First-principles data

According to PBEsol on rescaled r2SCAN geometries, an additional Br atom in a-Ru50Ta50 (in one cell, at the highest saddle of the easiest endless path, with nearby atoms Ru 2.33, Ta 2.39, Ta 2.50, Ru 2.61, Ru 2.71, Ta 2.74, Ta 2.77, Ta 2.85 Å away, without zero-point energy) (remark: not checked against measurements; a most stable site has a host atom moved to another place, and a lower one may have been missed; the chain of hops may not join up in DFT; for H in metallic glasses such barriers are mostly above the measured ones; a learned potential made the glass) has an activation energy of diffusion of 2.30 eV.

At the PBEsol on rescaled r2SCAN geometries level, an additional N atom in a-W64B20N16 (in one cell, at the highest saddle of the easiest endless path, with nearby atoms B 1.41, W 2.02, W 2.06 Å away, without zero-point energy) (remark: not checked against measurements; a site's energy may be too low, if the glass itself settled; a most stable site has a host atom moved to another place, and a lower one may have been missed; exchange with the host's own atoms wasn't searched, and may be easier; for H in metallic glasses such barriers are mostly above the measured ones; a learned potential made the glass) shows an activation energy of diffusion of 2.96 eV.

According to r²SCAN, an extra Br atom in amorphous TiSi (in one cell, at the highest saddle of the easiest endless path, with nearby atoms Ti 2.42, Ti 2.52, Ti 2.55, Si 2.56, Ti 2.56, Si 2.77, Ti 2.77 Å away, without zero-point energy) (remark: not checked against measurements; a site's energy may be too low, if the glass itself settled; a most stable site has a host atom moved to another place, and a lower one may have been missed; an unconverged hop may be higher; the chain of hops may not join up in DFT; for H in metallic glasses such barriers are mostly above the measured ones; a learned potential made the glass) has an activation energy of diffusion of 2.73 eV.

According to PBEsol on rescaled r2SCAN geometries, an additional O atom in a-Ru50Zr50 (mean over cells, without zero-point energy) (remark: not checked against measurements; a most stable site has a host atom moved to another place, and a lower one may have been missed; for H in metallic glasses such barriers are mostly above the measured ones; a learned potential made the glass) has an activation energy of diffusion of 2.06 eV.

According to PBEsol on rescaled r2SCAN geometries, an additional C atom in a-W36Si14N50 (in one cell, at the highest saddle of the easiest endless path, with nearby atoms N 1.29, W 2.18, W 2.28 Å away, without zero-point energy) (remark: not checked against measurements; the glass itself settled at a site, which makes this unsure; the glass itself settled at a saddle, which makes this unsure; a most stable site has a host atom moved to another place, and a lower one may have been missed; for H in metallic glasses such barriers are mostly above the measured ones; a learned potential made the glass) has an activation energy of diffusion of 2.91 eV.

At the RPBE on rescaled r2SCAN geometries level, an additional B atom in a-Ti37Al27C36 (mean over cells, without zero-point energy) (remark: not checked against measurements; a most stable site has a host atom moved to another place, and a lower one may have been missed; for H in metallic glasses such barriers are mostly above the measured ones; a learned potential made the glass) shows an activation energy of diffusion of 2.26 eV.

At the PBEsol on rescaled r2SCAN geometries level, an additional C atom in a-TiN (mean over cells, without zero-point energy) (remark: not checked against measurements; a site's energy may be too low, if the glass itself settled; a most stable site has a host atom moved to another place, and a lower one may have been missed; leaves out a cell with no converged saddle; for H in metallic glasses such barriers are mostly above the measured ones; a learned potential made the glass) shows an activation energy of diffusion of 3.47 eV.

At the RPBE on rescaled r2SCAN geometries level, an additional F atom in a-Ti42C17N41 (in one cell, at the highest saddle of the easiest endless path, with nearby atoms Ti 2.05, Ti 2.13, Ti 2.28, Ti 2.36 Å away, without zero-point energy) (remark: not checked against measurements; the glass itself settled at a site, which makes this unsure; a most stable site has a host atom moved to another place, and a lower one may have been missed; for H in metallic glasses such barriers are mostly above the measured ones; a learned potential made the glass) shows an activation energy of diffusion of 2.29 eV.

At the PBEsol on rescaled r2SCAN geometries level, an additional N atom in a-Ta50C25N25 (in one cell, at the highest saddle of the easiest endless path, with nearby atoms Ta 2.01, C 2.06, Ta 2.09, Ta 2.13 Å away, without zero-point energy) (remark: not checked against measurements; a most stable site has a host atom moved to another place, and a lower one may have been missed; exchange with the host's own atoms wasn't searched, and may be easier; for H in metallic glasses such barriers are mostly above the measured ones; a learned potential made the glass) shows an activation energy of diffusion of 3.00 eV.

At the r²SCAN level, an additional B atom in a-Ta2N (mean over cells, without zero-point energy) (remark: not checked against measurements; a most stable site has a host atom moved to another place, and a lower one may have been missed; an unconverged hop may be higher; a site's energy may be too low, if the glass itself settled; for H in metallic glasses such barriers are mostly above the measured ones; a learned potential made the glass) shows an activation energy of diffusion of 3.36 eV.

At the RPBE on rescaled r2SCAN geometries level, an extra Cl atom in amorphous Ru80P20 (mean over cells, without zero-point energy) (remark: not checked against measurements; a most stable site has a host atom moved to another place, and a lower one may have been missed; a site's energy may be too low, if the glass itself settled; for H in metallic glasses such barriers are mostly above the measured ones; a learned potential made the glass) shows an activation energy of diffusion of 2.25 eV.

At the PBEsol on rescaled r2SCAN geometries level, an additional F atom in a-Hf41Si11N48 (in one cell, at the highest saddle of the easiest endless path, with nearby atoms Hf 2.12, Hf 2.12, Hf 2.20, N 2.40 Å away, without zero-point energy) (remark: not checked against measurements; a most stable site has a host atom moved to another place, and a lower one may have been missed; for H in metallic glasses such barriers are mostly above the measured ones; a learned potential made the glass) shows an activation energy of diffusion of 2.33 eV.

According to r²SCAN, an additional F atom in a-Ir45Ta55 (mean over cells, without zero-point energy) (remark: not checked against measurements; a site's energy may be too low, if the glass itself settled; a most stable site has a host atom moved to another place, and a lower one may have been missed; the search's rougher settings may have chosen the wrong site or path; an unconverged hop may be higher; for H in metallic glasses such barriers are mostly above the measured ones; a learned potential made the glass) has an activation energy of diffusion of 2.33 eV.

According to r²SCAN, an additional S atom in a-Ta2N (in one cell, at the highest saddle of the easiest endless path, with nearby atoms Ta 2.23, Ta 2.26, Ta 2.30, Ta 2.53, Ta 2.68 Å away, without zero-point energy) (remark: not checked against measurements; a most stable site has a host atom moved to another place, and a lower one may have been missed; for H in metallic glasses such barriers are mostly above the measured ones; a learned potential made the glass) has an activation energy of diffusion of 4.75 eV.

According to r²SCAN, an additional B atom in a-WN (in one cell, at the highest saddle of the easiest endless path, with nearby atoms N 1.46, W 2.07, W 2.15, W 2.39 Å away, without zero-point energy) (remark: not checked against measurements; a most stable site has a host atom moved to another place, and a lower one may have been missed; an unconverged hop may be higher; for H in metallic glasses such barriers are mostly above the measured ones; a learned potential made the glass) has an activation energy of diffusion of 3.42 eV.

At the r²SCAN level, an additional F atom in a-Ti35Si22N43 (in one cell, at the highest saddle of the easiest endless path, with nearby atoms Ti 1.99, Ti 2.00, Si 2.40 Å away, without zero-point energy) (remark: not checked against measurements; a site's energy may be too low, if the glass itself settled; a most stable site has a host atom moved to another place, and a lower one may have been missed; for H in metallic glasses such barriers are mostly above the measured ones; a learned potential made the glass) shows an activation energy of diffusion of 2.67 eV.